Computed values

crystal; symmetry; method; Hill-averaged shear modulus GH [GPa]; Young's modulus (Voigt–Reuss–Hill average) [GPa]; elastic constant C11 [GPa]; elastic constant C12 [GPa]; elastic constant C44 [GPa]; VRH Poisson's ratio
CaTl3; #221; PET-OMAD-S (machine-learned potential); 15.70; 41.29; 51.99; 29.66; 19.74; 0.315